* HfBeSi (space group P63/mmc, hexagonal), relaxed using the r2SCAN functional: LAK ballistic conductance per area (across the (0001) plane) 0.181 ×10¹⁵ S/m², ballistic conductance per area (across the (10-10) plane) 0.178 ×10¹⁵ S/m², ballistic conductance per area (across the (11-20) plane) 0.176 ×10¹⁵ S/m², ballistic conductance per area (across the (10-11) plane) 0.180 ×10¹⁵ S/m²
* layered hexagonal (held flat) Al0.75Sc0.25N with Ge on 12.5% of the cation sites and compensating vacancies on 4.17% of the cation sites, stress-free, one quasi-random Al28Sc12Ge6N48 cell: HSE06 on r2SCAN+rVV10 geometries (remark: not checked against measurements) energy relative to the wurtzite phase 153.4 meV per formula unit
* non-crystalline In-Zn oxide of metal composition In:Zn = 2:1, In atom (with a share of the trapped electrons; neighbours O at 2.03, 2.18, 2.18 and 2.39 Å; nearest metal In at 2.83 Å; 1.65 Å from the defect) at an O vacancy (charge 0; the missing O was bonded to 3 In; nearest metals In at 1.6 Å, In at 2.0 Å, In at 2.3 Å, In at 3.6 Å and In at 3.6 Å): r²SCAN (remark: a learned potential made the glass; it may ionize in a larger cell) gain of s electrons in the atom's sphere (relative to the same atom without the defect) 0.09
* Rh (space group Fm-3m, cubic), open [11-2] step on the (111) surface, no reconstruction, monolayer-high: GGA-PBEsol (remark: not checked against measurements; not resolved from the numerical error) step-step repulsion coefficient A (in an energy per length of A/w² for terraces of width w) 292 meV Å
* amorphous TiO2 surface bearing 4.1 OH groups per nm², reaction O-H* + MoO2(acac)2 → O-MoO2(acac)* + Hacac (MoO2(acac)2 = bis(acetylacetonato)dioxomolybdenum), supercell area 1.46 nm², p_gas = 10 Pa: transition-state theory on rev-vdW-DF2//r2SCAN+rVV10 (remark: this method missed its lab check on sticking probabilities; a lower path may exist; a lower, reacted state exists; one patch of a glass that a learned potential made; the saddle may be that of another motion; with estimated vibrations) log10 of the net rate per site in s⁻¹, ignoring competing reactions (150 °C) 3.0, log10 of the net rate per site in s⁻¹, ignoring competing reactions (250 °C) 2.2, log10 of the net rate per site in s⁻¹, ignoring competing reactions (350 °C) 1.3, log10 of the net rate per site in s⁻¹, ignoring competing reactions (450 °C) 0.6
* Si(111), with one H on each top Si atom, etch step (*Si)3SiH + HF(g) → (*Si)2SiHF + *SiH (HF breaking the Si-Si back bond), 1.15 nm² cell: r2SCAN+rVV10 Si-F distance at the transition state (a bond that the reaction forms) 1.91 Å, Si-H distance at the transition state (a bond that the reaction forms) 1.77 Å, F-H distance at the transition state (a bond that the reaction breaks) 1.16 Å, Si-Si distance at the transition state (a bond that the reaction breaks) 2.77 Å, lower bound on the transition state's imaginary frequency 883 cm-1
* reaction Ru(CH2CHCHCH2)(PhEt)* → Ru(cyclo[C(CHCH3)CHCHCHCHCH])(CH2CHCHCH2)* + H* on Ru(0001) precovered with 7.5 H per nm², 1.59 nm² cell, PhEt: ethylbenzene: harmonic transition-state theory on r2SCAN+rVV10//rev-vdW-DF2 (remark: the same calculation in rev-vdW-DF2 missed its lab check on clean surfaces' barriers; may be too fast, as any rise to the separated fragments isn't counted) log10 of the forward rate constant in s⁻¹ (200 °C) 10.0, log10 of the forward rate constant in s⁻¹ (300 °C) 10.4, log10 of the forward rate constant in s⁻¹ (400 °C) 10.8, log10 of the reaction probability per collision from the gas (300 °C, if the layer doesn't block it) 0.0
* the reaction H2* + I* → HI* + H* on Al-terminated θ-CuAl2(001): harmonic transition-state theory on RPBE//rev-vdW-DF2 (remark: only an estimate, as no saddle converged) log10 of the forward rate constant in s⁻¹ (200 °C, per site at unit coverages) -3.1, log10 of the forward rate constant in s⁻¹ (300 °C, per site at unit coverages) -0.7, log10 of the forward rate constant in s⁻¹ (400 °C, per site at unit coverages) 0.9, log10 of the backward rate constant in s⁻¹ (300 °C, per site at unit coverages) 13.1
* methylated amorphous SiO2 with 2.8 × 10¹⁴ Si-CH3/cm² and 1.4 × 10¹⁴ OH/cm² (SiOCH model), reaction O-H* + SiMe2(tBu)(NMe2) → O-SiMe2(tBu)* + HNMe2 (SiMe2(tBu)(NMe2) = (tert-butyl)(dimethylamino)dimethylsilane), supercell area 1.45 nm², p_gas = 10 Pa: transition-state theory on optB88-vdW//r2SCAN+rVV10 (remark: not checked against measurements; one patch of a glass that a learned potential made; the slab may have a lower form) log10 of the rate constant of desorption of the gaseous product in s⁻¹ (250 °C) 11.8
* amorphous phosphosilicate with a 1:8 phosphorus-to-silicon atom ratio (represented by Si32P4O74), reaction P-O + NH3 → P-NH2 + H-O of one molecule with one P-O bond, at a representative 1.55 Å P–O bond, attacked P coordinated by 4 O, leaving O by 1 P and 1 Si, P–O–Si angle 147°: r2SCAN on r2SCAN+rVV10 geometries (remark: not checked against measurements; the glass is a bond-switching model) energy of the molecule beside the bond before it reacts (relative to the free gas and the empty glass) -0.12 eV
* SiCl3* → SiCl2* + Cl* on Co/Si-terminated CoSi2(110): RPBE//rev-vdW-DF2 activation barrier from the adsorbed reactant 0.17 eV
* 4H-type BaTiO3, stress σ = 0: DFT-LDA (remark: not checked against measurements; the 4H hexagonal cell's phonons weren't tested) energy relative to the perovskite phase 245.5 meV per formula unit
* amorphous Si3N4, reaction Si-N + H2S → Si-SH + H-N of one molecule with one Si-N bond, at one 1.65 Å bond picked as typical, with the attacked Si bonded to 4 N, and the leaving N to 2 Si at an angle of 129° to the bond: transition-state theory on r2SCAN+rVV10 (remark: not checked against measurements; a learned potential made the glass; other bonds change too; the highest of 2 saddles; the attacked bond doesn't fully break; the search may have missed a lower form; no tunnelling or back reaction) log10 of the prefactor in s⁻¹ (including the zero-point term, 900 °C) 12.7
* dissociation of CdI2⁻ into CdI and I⁻ in the gas phase: ωB97M-V//ωB97X-D3(BJ) (remark: not checked against measurements) dissociation energy at 0 K 1.56 eV
* iridium cluster (n = 2) on a bare ZrN(100) substrate, before reaction with the surface: RPBE (remark: the same calculation in r2SCAN+rVV10 missed its lab check; the program warned about an electronic state) energy of the heaped or upright form less the flat-lying form 1.15 eV
* COS adsorbed on bare Ir(111), coverage 0.98 per nm², intact: r2SCAN+rVV10 (remark: at best metastable, as a reacted form is lower in r2SCAN+rVV10) shortest bond from adsorbate O to surface Ir 2.26 Å, shortest bond from adsorbate C to surface Ir 1.99 Å, largest change in S-C bond length on adsorption 0.113 Å, largest change in C-O bond length on adsorption 0.065 Å
* bare Cu(111) vs. a-SiO2 (4.1 OH/nm²), initial uptake of MoCl5 after the inhibitor acetylacetone (enol) (100 Pa; a layer with a one-molecule gap in each cell wherever it stays), precursor partial pressure 10 Pa: transition-state theory on optB88-vdW//r2SCAN+rVV10 (no better than guessing on published processes) (remark: r2SCAN+rVV10 missed its lab check on sticking probabilities; first steps on ideal surfaces, not a film's selectivity; one patch of a glass that a learned potential made; the slab has a lower form; this approach missed its lab check on selectivity; uptake on Cu(111) may be too high; uptake on SiO2 may be too low) log10 of the uptake rate on Cu(111) over that on SiO2 (250 °C) 0.0, log10 of the uptake rate on Cu(111) over that on SiO2 (400 °C) 0.4, log10 of the uptake rate on Cu(111) over that on SiO2 (550 °C) 0.3
* gas-phase dissociative ionization e⁻ + InBr3(SMe2) → InBr2(SMe2)⁺ + Br + 2 e⁻: B2GP-PLYP-D3(BJ)//ωB97X-D3(BJ) (remark: not checked against measurements) thermochemical threshold energy at 0 K 10.06 eV
* gaseous Rh(acac)(C2H4)2, name: (acetylacetonato)bis(ethylene)rhodium: PBE0-D3(BJ)//ωB97X-D3(BJ) (remark: not checked against measurements) vertical ionization energy 7.25 eV, adiabatic ionization energy 7.05 eV, adiabatic electron affinity 0.33 eV, anion vertical detachment energy 2.45 eV
* single antimony atom on free-standing graphene with a V6 hexavacancy (one ring): HSE06+rVV10 on r2SCAN+rVV10 geometries (remark: the same calculation in r2SCAN+rVV10 missed its lab check; the saddle is unconfirmed) energy relative to the free atom (at the transition state for passing through) -5.97 eV, energy relative to an adatom on the pristine sheet (at the transition state for passing through) -5.78 eV
* two-atom system of uncharged Br and La in free space, lowest-energy spin-unrestricted solution found: scalar-relativistic r2SCAN expectation value of S² (1.3 Å apart) 6.01, expectation value of S² (1.4 Å apart) 2.48, expectation value of S² (1.5 Å apart) 2.01, expectation value of S² (1.6 Å apart) 2.01, expectation value of S² (1.8 Å apart) 2.00, expectation value of S² (2 Å apart) 2.00
* amorphous InGaZnO4, O atom (bonded to 1 In and 2 Zn; to 1 In, 1 Ga and 2 Zn without the defect; 3.63 Å from the defect) at an O vacancy (charge 0; the missing O was bonded to 2 Ga and 1 Zn; nearest metals In at 2.1 Å, Zn at 2.1 Å, Ga at 2.2 Å, Ga at 2.9 Å and In at 3.2 Å): HSE06 on r2SCAN geometries (remark: such values missed their lab check; a learned potential made the glass) quadrupole coupling C_Q of ¹⁷O 1.71 MHz
* metal-insulator-metal stack of monoclinic (010) ZrO2 with (001) TiN electrodes and an additional oxygen dose of 5.5 × 10¹⁴ atoms/cm², Zr atom (bonded to 7 O at 2.09 to 2.39 Å; 2.3 Å from the defect's centre; 3.1 Å into the monoclinic ZrO2(010) from the electrode's outer plane) at an O vacancy (2.0 Å into the monoclinic ZrO2(010) from the electrode's outer plane) in a stack: PBEsol ΔSCF on r2SCAN geometries (remark: atoms' shifts narrowly missed their lab check; one small model of the interface; includes a wider rearrangement of the stack; atoms move off their sites; the defect has rebonded away from its first site; without the defect, a final state screened by an electron from the metal, up to 1 eV under the poorly screened one; a final state screened by an electron from the metal, up to 1 eV under the poorly screened one) core-level Zr 3d binding-energy shift (relative to the same atom without the defect) 0.16 eV, initial-state part of the Zr 3d shift (relative to the same atom without the defect) 0.24 eV, final-state (screening) part of the Zr 3d shift (relative to the same atom without the defect) -0.08 eV
* hcp Re (space group P63/mmc), r2SCAN structure: r2SCAN with spin–orbit coupling (remark: the lattice has imaginary phonons at 295 K in one or more functionals) product ρλ of resistivity and mean free path (constant mean free path, along a) 8.35 ×10⁻¹⁶ Ω m², product ρλ of resistivity and mean free path (constant mean free path, along c) 7.18 ×10⁻¹⁶ Ω m², product ρλ of resistivity and mean free path (constant mean free path, from the conductivity's mean over directions) 7.92 ×10⁻¹⁶ Ω m²
* Ag adatom on freestanding N-doped divacancy graphene with 4 N atoms substituted at the vacancy edge: RPBE on r2SCAN+rVV10 geometries (remark: not checked against measurements; leaving the opening costs more; this method shows no barrier at that structure) barrier to pass through the sheet from its deepest site -0.02 eV
* HfO2(-111) (monoclinic, fluorinated surface, 18.3 F/nm²), reaction Hf(C2H5)2* + F* + C2H6(g) → Hf(C2H5)3* + HF(g) at a top Hf atom (originally bonded to already come out onto the surface, 6.3 Å from its site, and has 6 F), after surface restructuring, in a cell of 1.31 nm²: ωB97M-V//r2SCAN+rVV10 (remark: not checked against measurements; the surface has many rebuilt forms, and lower ones may exist; the surface is metastable, as it has a lower form) reaction energy of the ligand's uptake 2.55 eV
* bare (0001)-oriented α-Al2O3 substrate, ordered monolayer of the phosphonic acid C6H7O3P (R-PO(OH)2 → RPO3H* + H*, R = phenyl, H* on a surface anion), molecules packed at 2.56 per nm², 1 to a cell: r2SCAN+rVV10 on rev-vdW-DF2 geometries (remark: this kind of calculation missed its lab check; such changes were mostly too negative; protons moved, so the layer isn't quite the equation's product; includes a rearrangement of the surface) change in work function on coating (the step in the vacuum level, with no band bending) -0.47 eV
* the reaction CH2NH2* → CH2* + NH2* on Si-terminated IrSi(011) (axes b < a < c): RPBE//rev-vdW-DF2 (remark: not checked against measurements) reaction energy (each species adsorbed separately) -0.51 eV
* a-In–Ga–Zn–O with cation ratio In:Ga:Zn = 4:1:1, O atom (bonded to 3 In and 1 Zn; 3.05 Å from the defect) at an O vacancy (charge +2; the missing O was bonded to 4 In; nearest metals In at 2.3 Å, In at 2.3 Å, In at 2.5 Å, In at 2.6 Å and Ga at 3.7 Å): r²SCAN (remark: such values missed their lab check; a learned potential made the glass) quadrupole coupling C_Q of ¹⁷O 3.50 MHz, field-gradient asymmetry η 0.46
* reaction Al(Me-amd)* → Al* + Me-amd* on Al/Rh-terminated RhAl(110), Me-amd: N,N'-dimethylacetamidinate: rev-vdW-DF2 (remark: this method puts whole depositions too far uphill) reaction energy (each species adsorbed separately) 0.95 eV
* a regular O atom near the interface of amorphous SiO2 on amorphous InGaZnO4, 0.1 Å into the amorphous SiO2 from interface 2, total charge +1, reaction: O-H → H on another O, sought towards the channel's middle: HISS (remark: one path at one site in one model; not checked against measurements) forward barrier 0.87 eV, reverse barrier 1.32 eV, reaction energy (final less initial state) -0.45 eV
* amorphous HfO2 surface bearing 6.7 OH groups per nm², reaction [C4H9S]* + HfCp(NMe2)3 → NMe2* + [C4H9S]Hf(C5H5)(NMe2)2 (HfCp(NMe2)3 = (cyclopentadienyl)tris(dimethylamido)hafnium) at a full inhibitor layer of butanethiol (bound by BuSH + OH* → C4H9S* + H2O; 3.3 per nm²), less one molecule per cell,, 1.19 nm² of surface per supercell: HSE06-D3(BJ)//r2SCAN+rVV10 (remark: not checked against measurements; in the adsorbed product the ligand only bridges to the surface; one patch of a glass that a learned potential made) reaction energy (from the separated reactants to the adsorbed products) -0.33 eV